First-principles data

DFT-LDA predicts that a V_Ga× center (site 1 of 3) in gallium aluminum arsenide (GaAlAs2) (No. 156) (48-atom supercell, elemental reference states) (remark: doubtful: it includes the strain energy of another functional's geometry) has an E_f of 3.5 eV.
vdW-DF3-opt1 gives a V_Hf× center (next to 1 C and 3 N) in CHf2N (No. 160) (28-atom supercell, elemental reference states) (remark: doubtful: it includes the strain energy of another functional's geometry) an E_f of 4.3 eV.
r2SCAN meta-GGA predicts that a V_N× center (site 2 of 2) in yttrium zirconium nitride (Y3Zr2N4) (No. 164) (36-atom supercell, elemental reference states) has an E_f of 4.2 eV.
PET-MAD-S 1.6 (machine-learned potential) gives a V_Ag× center (site 1 of 4) in intermetallic Sr3Ag8Sn (No. 8) (36-atom supercell, elemental reference states) an E_f of 0.3 eV.